At the optB88-vdW//rev-vdW-DF2 level, the conversion of adsorbed CH2C(CH)CH2 and adsorbed oxygen into adsorbed CH2C(C)CH2 and adsorbed OH on Mo(111) (remark: the same calculation in rev-vdW-DF2 missed its lab check) shows an activation barrier with respect to the separately adsorbed reactants of 0.94 eV. According to r²SCAN + one-dimensional multiphonon theory with HSE06 coupling, a substitutional Nb impurity at the Hf site in m-HfO2 (net spin 1 μB at charge 0 and 2 μB at charge -1) (remark: from an extrapolated curve; such values missed their lab check badly, and real capture can be far faster) has a direct multiphonon-emission cross section for conduction-band electron capture at room temperature, q = 0 of 2.6e-15 cm². According to r²SCAN+rVV10, adsorbed SiH2 on bare Co(0001) (coverage 1.19 per nm², intact) has a net Bader charge of the adsorbate of 0.10 e, a work function change upon adsorption of -0.32 eV and an adsorbate magnetic moment, Hirshfeld spin analysis, magnitude of 0.09 μB. At the r²SCAN level, a Ga atom (bonded to 4 O; 3.97 Å from the defect) at an O vacancy holding two H (charge +2; as one H on metal and a hydroxyl; the missing O was bonded to 2 Ga and 1 Zn; nearest metals Ga at 1.7 Å, Ga at 2.1 Å, Zn at 2.2 Å, Zn at 3.3 Å and Zn at 3.5 Å) in amorphous Ga-Zn oxide (Ga:Zn = 1:1) (remark: such values missed their lab check; a learned potential made the glass) shows a ⁷¹Ga C_Q of 14.3 MHz and a quadrupole asymmetry parameter η of 0.75.